Simulation summary

| Compound | Symmetry | Functional | MLIP-relaxed energy of the most stable alternative polymorph from a structure search relative to the MLIP-relaxed crystal [meV atom⁻¹] |
|---|---|---|---|
| NaInSb2 | P-421m | a learned potential | -9 |